DFT results

(010)-oriented monoclinic intermetallic SrCu$_2$In$_5$ surface (C2/m), t$_{film}$ = 7.8 Å / HSE06 (remark: doubtful: it includes the strain energy of another functional's geometry) / specific surface energy 0.81 J/m^2
hexagonal ordered Sc$_{1.5}$Al$_{0.5}$N (P6$_3$/mmc), S replacing N, 1/16 substitution / vdW-DF2 / mean density of states in a window of roughly ±0.4 eV centred on E$_F$ 0.368 states/eV per atom
rhombohedral LiSbO$_3$ (lithium metaantimonate) (R$\bar{3}$c), (11$\bar{2}$0) surface plane, t$_{film}$ = 7.8 Å / PBEsol / specific surface energy 1.52 J/m^2
monoclinic ordered Sn$_{0.5}$Ge$_{0.5}$Se (P2$_1$/c), freestanding sheet, 2 ML / r2SCAN / EA 3.46 eV
(10$\bar{1}$0)-oriented rhombohedral intermetallic Sc$_4$RhInGa$_2$ surface (R$\bar{3}$m), t$_{film}$ = 6.8 Å / r2SCAN / specific surface energy 1.31 J/m^2
Ba5Nb4O15 (P-3m1), V substituting for Nb (6-fold site), 1 in 4 / PBEsol / energy of substitution 1.95 eV
cubic intermetallic YScAgZn (F$\bar{4}$3m) / TASK / mean density of states in a window of roughly ±0.2 eV centred on E$_F$ 0.605 states/eV per atom / ⟨v$_F$⟩ 5.066 10⁵ m/s
Rb$_2$CdF$_2$Cl$_2$, (100)-oriented slab, around 9 Å in thickness, indices relative to the ordered structure's axes, outermost Cd exchanged for Hg / HSE06 / theoretical E$_g$^dir 5.109 eV
(110)-oriented tetragonal intermetallic RhNi$_4$ surface (I4/mmm), t$_{film}$ = 7.2 Å / r2SCAN / specific surface energy 2.39 J/m^2
YRhZn3Cd (R3m) / r2SCAN / atomic volume 16.8 Å³ per atom
magnesium zinc oxide Mg$_2$ZnO$_3$, (001)-oriented slab, around 13 Å thick, {100} surface in the parent cubic setting, substitutional Cu on the outermost Zn sites / BLYP / mean density of states in a window of roughly ±0.2 eV centred on E$_F$ 0.376 states/eV per atom
tetragonal intermetallic Ir$_3$PtAl$_4$ (P4/mmm), neutral Pt-site vacancy, 32 atoms per supercell / optB88-vdW / mean density of states in a window of roughly ±0.4 eV centred on E$_F$ 0.225 states/eV per atom
tetragonal intermetallic Pd$_3$PtCd$_2$ (P4/mmm) / LDA / mean density of states in a window of roughly ±0.4 eV centred on E$_F$ 0.773 states/eV per atom
monoclinic ordered MgZr$_{0.5}$Ti$_{0.5}$N$_2$ (P2/m), neutral Ti-site vacancy, 48 atoms per supercell / r2SCAN / average outward displacement of the defect's nearest neighbors 0.213 angstrom / displacement d$_{max}$ of the most displaced host atom 0.233 angstrom
hexagonal ordered Hf$_{0.5}$Zr$_{0.5}$N (P$\bar{6}$m2), W replacing Zr, 1/9 substitution / r2SCAN / mean density of states in a window of roughly ±0.4 eV centred on E$_F$ 0.262 states/eV per atom
monoclinic magnesium vanadium oxide Mg$_5$VO$_6$ (C2/m), F replacing O (site 2 of 2), 1/18 substitution / HSE06 / theoretical largest energy gap near the Fermi level 0.972 eV / theoretical E$_{gap}$ (HOMO-LUMO) 0.972 eV / cell spin magnetic moment 10 μB / highest spin magnetic moment among all atomic sites 2.643 μB